Calculated properties

Crystal & Space group & Case & Method & Remark & Isotropic component of the aluminum-27 hyperfine interaction [MHz] & ²⁷Al anisotropic hyperfine constant b (A∥ = a + 2b) [MHz] \\
\hline
wurtzite AlN & P63mc & Ca on Al's site, charge 0, spin 1/2, about Cs symmetry, nucleus: Al with 4 N at 1.86 to 1.94 Å, 1.94 Å from the atom with the most spin & r2SCAN on HSE06 geometries & the isotropic part lacks core polarization & -20.9 & 0.69 \\